Calculated properties

Crystal & Space group & System & Method & Remark & Result \\
\hline
NaLaNb$_{2}$O$_{6}$ (sodium lanthanum niobium oxide) & P4/mmm & - & MACE-MPA-0 (machine-learned potential) & without LO-TO splitting & highest optical phonon frequency at Γ 566 cm^-1 \\
Sr$_{4}$Hf$_{3}$O$_{10}$ (strontium hafnium oxide) & I4/mmm & at p = 10 GPa & r2SCAN & - & conduction-band effective mass 0.48 m₀ \\
BaLa$_{2}$MnS$_{5}$ (barium lanthanum manganese sulfide) & I4/mcm & without spin polarization & HSE06 & doubtful: it includes the strain energy of another functional's geometry & energy relative to the FM-initialized state 3585 meV per Mn atom \\
HgZn$_{5}$Se$_{4}$Te$_{2}$ & P31m & - & r²SCAN+D3(BJ) & doubtful: it includes the strain energy of another functional's geometry & E$_{form}$ -0.63 eV per atom \\
Hf$_{3}$AlN (hafnium aluminum nitride) & Cmcm & - & r2SCAN & - & θ$_{D}$ from elastic constants 395.2 K \\
BN & Fmm2 & under +1.5% shear between [100] and [010] & r²SCAN+rVV10 & - & ⟨d$_{NN}$⟩ 1.444 Å; d$_{min}$(B–first shell) 1.444 Å; longest B–X distance (X = first-shell neighbor) 1.445 Å \\
GaBNP & C2/m & - & r²SCAN+rVV10 & - & Voigt–Reuss–Hill shear modulus 48.69 GPa; isotropic Young's modulus in the Voigt–Reuss–Hill (VRH) scheme 121.4 GPa; ν$_{VRH}$ 0.247 \\
C$_{2}$H$_{12}$B$_{2}$N$_{2}$ & P2$_{1}$/c & - & PET-MAD-S 1.6+D3(BJ) (machine-learned potential) & - & E$_{form}$ -0.23 eV per atom \\
ordered PdTe$_{0.5}$Se$_{0.5}$S & P1 & biaxial ε$_{∥}$ = -0.5%, (001) plane & HSE06 & - & calculated electronic band gap 1.28 eV \\
Ta$_{2}$W$_{6}$NbCo intermetallic & Amm2 & - & MACE-MPA-0 (machine-learned potential) & - & Voigt–Reuss–Hill shear modulus 95.16 GPa; isotropic Young's modulus in the Voigt–Reuss–Hill (VRH) scheme 256.8 GPa; ν$_{VRH}$ 0.349; polycrystalline longitudinal sound velocity 4.980 km s⁻¹; transverse wave speed c$_{T}$ in a polycrystalline solid 2.397 km s⁻¹; θ$_{D}$ from elastic constants 317.0 K \\
WRuNi$_{2}$Ge$_{2}$ (tungsten ruthenium nickel germanide) & P4mm & - & optPBE-vdW & - & mean density of states in a window of roughly ±0.2 eV centred on E$_{F}$ 0.999 states/eV per atom; spin polarization around the Fermi energy -17.51 %; highest spin magnetic moment among all atomic sites 0.395 μ_B \\
SrAuSi2 & Cmcm & - & HSE06 & - & E$_{form}$ -0.42 eV per atom \\
MgCd2Y3Au2Ag & Ama2 & - & HISS & doubtful: it includes the strain energy of another functional's geometry & ΔE relative to the Amm2 ordered structure (67% unlike pairs) 2.676 meV per atom \\
MnAl$_{4}$ intermetallic & I4/m & - & HSE06 & - & calculated electronic band gap 0.00 eV \\
Zn2SeO & P-4m2 & - & HSE06 & - & conduction-band effective mass 0.15 m₀ \\
Cr$_{2}$NbTe$_{6}$ (chromium niobium telluride) & P$\bar{3}$1m & - & LDA & not the ground state & E$_{form}$ -0.18 eV per atom \\
BeSe (beryllium selenide) & P$\bar{3}$m1 & fixed BeS cell & LMBJ & - & conduction-band effective mass 0.52 m₀ \\
ZrWSe$_{4}$ (zirconium tungsten selenide) & P2/m & - & revTPSS & - & calculated electronic band gap 0.00 eV \\
Ba2DyBiO6 & Fm-3m & at 2 GPa & PBEsol & - & net spin moment 0.50 μB/atom \\
Ni3Rh3Al2 & Pmmm & - & optB88-vdW & - & net spin moment 0.13 μB/atom \\
Li$_{2}$MnZrSe$_{4}$ (lithium manganese zirconium selenide) & P2/m & magnetic moments reversed on every other (001) plane & r2SCAN & - & unit cell dimension a 6.676 Å; unit-cell parameter b 3.848 Å; unit-cell parameter c 6.745 Å; mass density 4.830 g/cc; ⟨d$_{NN}$⟩ 2.704 Å \\
BaSr2Mg3O6 & C2 & +4.5% shear strain between [100] and [010] & EV93 & - & conduction-band effective mass 0.44 m₀ \\
CsTaN$_{2}$O$_{8}$ & C2/m & - & SevenNet-l3i5+D3(BJ) (machine-learned potential) & - & cell volume per atom 14.3 Å3/atom \\
KPbF$_{3}$ (potassium lead fluoride) & Pm$\bar{3}$m & - & PBEsol & - & mass density 4.672 g/cc; ⟨d$_{NN}$⟩ 2.577 Å; unit cell dimension a 4.759 Å; mean distance between the lead site and the 6 closest atoms 2.380 Å \\